tetragonal LiBS2 (lithium metathioborate) in I-42d by the Bethe-Salpeter equation (on r2SCAN's bands) → lowest singlet exciton binding energy from the Bethe–Salpeter equation 0.141 eV, E(first non-dark singlet) − E(S_1) 141 meV, singlet–triplet energy gap ΔE_ST 15.4 meV
As16S17 in P1 by the Bethe-Salpeter equation (on r2SCAN's bands) → lowest singlet exciton binding energy from the Bethe–Salpeter equation 0.369 eV, E(first non-dark singlet) − E(S_1) 0.000 meV, singlet–triplet energy gap ΔE_ST 221.4 meV